Computed values

MACE-MPA-0 (machine-learned potential) predicts that Al5 Cu3 (Pm) (-1% uniaxial strain along [100]) has an energy relative to the unstrained structure of 0.367 meV per atom and a longitudinal stress in uniaxial tension (+) or compression (−) of -0.850 GPa.
LAK predicts that ordered In$_{0.75}$Al$_{0.25}$N (P3m1) has a V/N of 14.7 Å³/atom.
DFT-LDA predicts that Cu1 Se1 (P4/nmm) (+1.6% uniaxial strain along [110], other dimensions held) has a calculated bandgap of 0.00 eV.
non-SCC DFTB (tight binding) predicts that w-BN (-2% biaxial strain in the (11-20) plane) has an energy relative to the unstrained structure of 12.37 meV per atom and a ⟨σ$_{∥}$⟩ (tension positive) of -16.41 GPa.
DFT-LDA gives a freestanding sheet of Te2 Ti1 (+3.6% biaxial strain in its plane) a D(E) averaged from about 0.2 eV below to about 0.2 eV above E$_{F}$ of 0.454 states/eV per atom, an energy relative to the unstrained structure of 16.02 meV per atom and a mean in-plane 2D stress (positive = tensile) of 2.018 N/m.
DFT (PBE) gives KGeAsCl2 (P-6m2) a V/N of 30.3 Å³/atom.
DFT (PBEsol) predicts that Ni1 Pt1 (R$\bar{3}$m) (+2.4% uniaxial strain along [0001], other dimensions held) has a net spin moment of 0.52 μB per atom. When unstrained Ni1 Pt1 (disordered, Fm-3m) is measured, the saturation moment per atom is 0.25 μB (disordered, vibrating sample magnetometer).
DFT (PBEsol) predicts that H3 Mg1 Sn1 (Cmcm) has a D(E) averaged from about 0.2 eV below to about 0.2 eV above E$_{F}$ of 0.180 states/eV per atom.
PET-OMAD-S (machine-learned potential) gives zinc-blende AlP (F$\bar{4}$3m) (+1.6% uniaxial strain along [110], other dimensions held) an energy relative to the unstrained structure of 2.318 meV per atom and a longitudinal stress in uniaxial tension (+) or compression (−) of 2.278 GPa.
r2SCAN meta-GGA predicts that Br4 Cs2 Hg1 (P2$_{1}$) (remark: doubtful: it includes the strain energy of another functional's geometry) has an E$_{form}$ of -1.57 eV per atom.
DFT (PBEsol) gives Sr2CuTeO6 (Fm-3m) a mass per unit volume of 6.221 g/cm3, a nearest-neighbor distance averaged over all atoms of 2.111 Å, a lattice parameter a of 7.903 Å and a mean bond length between the Sr site and its 12 nearest neighbours of 2.795 Å.
MACE-MPA-0 (machine-learned potential) gives Cd2MgZnSe4 (P2221) a V/N of 27.7 Å³/atom.
PET-OMat-S (machine-learned potential) predicts that ordered W$_{0.5}$Mo$_{0.5}$N (Pmma) has a V/N of 10.1 Å³/atom.
MACE-MPA-0 (machine-learned potential) predicts that a sheet of Sn3GeSSe7 (-1% biaxial strain in its plane) has an energy relative to the unstrained structure of 1.956 meV per atom and a mean in-plane 2D stress (positive = tensile) of -0.778 N/m.
PET-MAD-S 1.6 (machine-learned potential) predicts that Lu2 O3 (Ia$\bar{3}$) has a minimum optical phonon frequency ω$_{min}$ at the Γ point (imaginary modes negative) of 76.58 cm^-1.
PET-OMat-S+D3(BJ) (machine-learned potential) gives LiBi8InTe14 (P2/m) (-4.5% uniaxial strain along [010], other dimensions held) an energy relative to the unstrained structure of 14.87 meV per atom and a longitudinal stress in uniaxial tension (+) or compression (−) of -3.472 GPa.
DFT (PBE) gives La2 O1 Sb2 Tl2 (Imm2) an E$_{form}$ of -1.13 eV per atom.
r2SCAN meta-GGA gives C5 Si3 W2 (I$\bar{4}$m2) (-3% biaxial strain in the (001) plane) (remark: doubtful) an energy relative to the unstrained structure of 25.87 meV per atom.
r2SCAN meta-GGA gives ordered Hf$_{1.5}$Ti$_{1.5}$C$_{2}$ (P3m1) (at 8 GPa) a lattice parameter a of 3.141 Å, a unit cell dimension c of 15.44 Å, a mass per unit volume of 9.154 g/cm3, a nearest-neighbor distance averaged over all atoms of 2.140 Å, a shortest Hf–neighbor distance in the first coordination shell of 2.170 Å and a distance from Hf to its farthest first-shell neighbor of 2.299 Å.
PBE+U+D3 predicts that As1 C2 Cu1 O6 (R$\bar{3}$) has a calculated min. direct gap of 1.456 eV.
PET-OMat-S (machine-learned potential) gives Mg2 Mn1 O6 Ti1 (P4/mmm) (remark: not the ground state) a minimum optical phonon frequency ω$_{min}$ at the Γ point (imaginary modes negative) of -236.1 cm^-1.
DFT (PBE) predicts that Ba1 O2 (I4/mmm) (on the lattice of SrO2) has a G$_{VRH}$ of 45.16 GPa, a VRH-averaged elastic modulus E of 122.2 GPa, a C11 of 252.6 GPa, a C12 of 200.1 GPa, a C13 of 51.18 GPa and a C44 of 18.13 GPa.
DFT (PBEsol) gives a sheet of PbS an in-plane ⟨Y$_{2D}$⟩ of 55.12 N/m.
DFT (PBEsol) predicts that CsZnAs3O6 (R3) has an average electron effective mass of 0.88 m_e.